Computed values

r2SCAN gives polar orthorhombic (Pca21) HfO2 with K on 6.25% of the cation sites and compensating vacancies on 4.69% of the O sites (stress-free, one quasi-random Hf30K2O61 cell) (remark: not checked against measurements; the polar phase is strongly distorted) a VRH bulk modulus of 180 GPa and an isotropic aggregate shear modulus, (G_V + G_R)/2 of 90 GPa.